First-principles data

compound  space group  system  functional  ΔE_f [eV/atom]
ordered BaMg0.75Cd0.25  Im-3m  -  PET-OMat-S (machine-learned potential)  -0.11
Ag2Mg2AsP  P4/nmm  (4+4) SL  DFT-r2SCAN  -0.34